Simulation summary

C diffusion along the Σ9 (114)[1-10] symmetric tilt grain boundary in fcc Ir by GGA-PBEsol (remark: the same calculation in r2SCAN missed its lab check) => migration barrier of the interstitial C (along [1-10]) 0.63 eV, migration barrier of the interstitial C (along [22-1]) 2.53 eV